DFT results

[r2SCAN meta-GGA] Hf₅C₄O in #12: unscreened Drude plasma energy = 5.13 eV, smallest principal Drude plasma energy ħω_p = 4.42 eV, lowest plasmon energy = 21.05 eV, solar-weighted absorptance of an optically thick sample = 51 %, daylight transmittance of a 10 nm film = 51 %, spectral extent of optical hyperbolicity = 0.10 eV